First-principles data

WC run on Ba2PbRuS6 (P4/mmm), at p = 4 GPa finished: calculated bandgap = 0.00 eV
r2SCAN+rVV10 run on tetragonal mercury(II) oxide finished: calculated bandgap = 0.00 eV [experiment: HgO (Pnma): band gap 2.21 eV (300 K)]
r2SCAN meta-GGA run on BiCl6CoRb (P312), ferromagnetic (10-11) sheets with alternating magnetization (remark: doubtful: the cells may be in different spin or electronic states, so their differences needn't come from the stated change) finished: calculated bandgap = 1.71 eV
HSE06 hybrid DFT run on Cu2CdSiSe4 (Pmn21) finished: calculated bandgap = 1.60 eV